DFT results

We ran r²SCAN+rVV10 on the reaction Se-Se + HCl → Se-Cl + H-Se of one molecule with one Se-Se bond in non-crystalline GeSe2 (at one typical 2.35 Å bond, attacked Se bonded to 1 Se and 1 Ge, leaving Se bonded to 1 Se and 1 Ge at 96° to the bond) (remark: a learned potential made the glass; other bonds change too; the highest of 2 saddles; the attacked bond doesn't fully break) and found that its transition-state ΔZPE with respect to the free molecule and the bare glass is -0.02 eV.